{"compound": "hydroxylated wurtzite ZnO(0001), with 5.6 bridging OH per nm²", "system": "S atom (bonded to 2 H, and to Zn of the surface) of intact adsorbed H2S, coverage 0.92 per nm²", "method": "PBEsol ΔSCF on r2SCAN+rVV10 geometries", "remark": "its lab check passed, but had no case like this; the slab has an unscreened polarization field; the slab's own field lowers the top's lines by roughly 0.2 eV against the substrate's; at best metastable, as a reacted form is lower; a bond of the surface opens", "S 2p3/2 BE (vs. E_vac of the adsorbate-free surface, one-point calibration to experiment) [eV]": 167.72}
{"compound": "N vacancy close to the GaN(11̄00)/SiO₂ interface", "system": "6.2 Å into the GaN from interface 1, total charge +2, reaction: H in the N vacancy → the vacancy + H on a nearby anion", "method": "HSE06 + transition-state theory with a kT/h prefactor", "remark": "one path at one site in one model; a higher saddle may be missing; not checked against measurements", "log10(k_forward [s⁻¹]), ZPE included, at 125 °C": -15.5, "log10(k_forward [s⁻¹]), ZPE included, at 400 °C": -3.7, "log10 of the ZPE-corrected reverse rate constant in s⁻¹ at 125 °C": 1.2, "log10 of the ZPE-corrected reverse rate constant in s⁻¹ at 400 °C": 6.2}
{"compound": "gas-phase dissociative ionization e⁻ + Ge(NMe2)2 → Ge(NMe2)⁺ + NMe2 + 2 e⁻", "method": "CCSD(T)//ωB97X-D3(BJ)", "remark": "not checked against measurements", "0 K thermochemical threshold energy [eV]": 9.41}
{"compound": "amorphous InGaZnO4 with 6.9 OH per nm²", "system": "band of the bend of OH bonded to Ga and In (mixed with the C-C stretch of CH3 bonded to C; the higher in wavenumber of 2 such; 2 modes per cell) at the reacting site after the step O-H* + Si(OEt)4 → O-Si(OEt)3* + EtOH, 1.2 nm² cell", "method": "rev-vdW-DF2", "remark": "not checked against measurements; one small patch, and a learned potential made the glass; the product may have lower forms", "integrated IR absorption intensity per cell, polarised along the surface normal [km/mol]": 4.3}
{"compound": "the gas-phase dissociative ionization e⁻ + ZrCl3(hmds) → ZrCl3⁺ + hmds + 2 e⁻", "system": "hmds: bis(trimethylsilyl)amido", "method": "ωB97M-V//ωB97X-D3(BJ)", "remark": "not checked against measurements", "0 K thermochemical threshold energy [eV]": 12.52}
{"compound": "indium zinc oxide (amorphous, 1 In per 2 Zn)", "system": "Zn atom (bonded to 4 O; 3.53 Å from the defect) at interstitial H (charge -1; as a hydroxyl; nearest metals Zn at 2.4 Å, Zn at 2.5 Å, Zn at 2.5 Å, Zn at 2.5 Å and In at 3.1 Å)", "method": "LAK on r2SCAN geometries", "remark": "such values missed their lab check; a learned potential made the glass; it may ionize in a larger cell; metals trap two of the electrons, and in HSE06 such forms are almost never as stable as charge +1; includes a lasting rearrangement of the glass", "⁶⁷Zn NMR quadrupolar coupling parameter C_Q [MHz]": 25.1}
{"compound": "amorphous In-Ga-Zn oxide (In:Ga:Zn = 2:1:1)", "system": "In atom (neighbours O at 2.10, 2.14, 2.15, 2.16 and 2.17 Å; nearest metal Zn at 3.14 Å; 3.8 Å from the defect) at interstitial H (charge +1; as a hydroxyl; nearest metals Zn at 2.5 Å, In at 2.6 Å, Zn at 2.7 Å, Ga at 2.9 Å and Zn at 2.9 Å)", "method": "r2SCAN meta-GGA", "remark": "not checked against measurements; a learned potential made the glass; includes a lasting rearrangement of the glass; without the cell's charged background, about 0.2 eV higher per unit of positive charge; with the core hole its sign may differ", "initial-state contribution to the In 1s binding energy shift from the average over In atoms in the defect-free film [eV]": 0.11, "In 1s binding energy shift without final-state effects, relative to the same atom in the absence of the defect [eV]": 0.17}
{"compound": "In-Ga-Zn oxide (amorphous, 2:1:3 metal atomic ratio)", "system": "O atom (bonded to 2 In and 1 Ga at 1.86 to 2.18 Å), quenched sample no. 7, free of defects", "method": "HSE06 on r2SCAN geometries", "remark": "such values missed their lab check; a learned potential made the glass", "C_Q(¹⁷O) [MHz]": 4.27}
{"compound": "polar orthorhombic (Pca21) Hf0.5Zr0.5O2 with Sc on 12.5% of the cation sites and Mo on 6.25% of the cation sites", "system": "stress-free, one quasi-random Hf13Zr13Sc4Mo2O64 cell, single domain, axis 1 the long one and 3 along the polarization as counted from fluorite", "method": "DFT-LDA", "remark": "not checked against measurements", "C11 [GPa]": 363, "C22 [GPa]": 374, "C33 [GPa]": 369, "C23 [GPa]": 124, "C13 [GPa]": 110, "C12 [GPa]": 140}
{"compound": "monoclinic HfO₂", "space_group": "P2₁/c, no. 14", "system": "strontium-titanium pair (Sr_Hf–Ti_Hf), charge -2, atom: O with 1 Ti at 1.77 Å, 1 Hf at 2.12 Å and 1 Sr at 2.36 Å, 1.8 Å from the defect", "method": "r2SCAN ΔSCF", "remark": "such values missed their lab check", "O 1s core-level shift relative to the same site in the perfect crystal [eV]": -0.50, "ΔEB(O 1s) relative to the perfect-crystal O site average [eV]": -0.75, "initial-state contribution to the O 1s core-level shift relative to the same site in the perfect crystal [eV]": -0.20, "final-state contribution to the O 1s core-level shift relative to the same site in the perfect crystal [eV]": -0.30}
{"compound": "Ru_2/C54-TiSi₂(001) (bare)", "system": "most stable isomer identified, with any surface reaction", "method": "r2SCAN+rVV10", "remark": "this method missed its lab check; may include a change of the surface itself; it reacts with the surface, and a lower structure may well be missing; the thin slab distorts; the surface is metastable, as it has a lower form", "energy per atom to break the cluster up completely into isolated adatoms on the surface [eV]": 0.07}
{"compound": "hydrolytic cleavage of the silicon–oxygen bond of the SiO₂ model compound SiF₃-OSiH₃ by H₃O⁺ in aqueous acid", "system": "plus 2 explicit H2O, etchant conc. 1 M, proceeding associatively", "method": "ωB97M-V/C-PCM//B3LYP-D4", "remark": "this method missed its lab check; probably too high, as the hydronium must stay beside the bond", "Gibbs free energy of the reactant complex relative to the separated reactants at 25 °C [kJ mol⁻¹]": 36.2, "free energy of intermediate 1 (adduct) at 25 °C with respect to the separated reactants [kJ mol⁻¹]": 75.9, "ΔG‡ of TS2 (2 H transfers) measured from the separated reactants at 25 °C [kJ mol⁻¹]": 90.7, "ΔG(separated reactants → adduct Int2) at 25 °C [kJ mol⁻¹]": 77.6, "relative Gibbs energy of the post-reaction complex (25 °C, separated reactants as zero) [kJ mol⁻¹]": 56.9}